First-principles data

TiAl<sub>3</sub> in I4/mmm, sodium replacing aluminum, most stable of the symmetry-inequivalent sites, chemical-potential limits from the pure elements or the onset of spontaneous vacancies, other compounds neglected by r2SCAN meta-GGA (remark: not checked against measurements) -> defect formation energy of dissolved Na, Ti-rich chemical potentials, bulk Na reference 2.09 eV, defect formation energy of dissolved Na, Al-rich chemical potentials, bulk Na reference 2.67 eV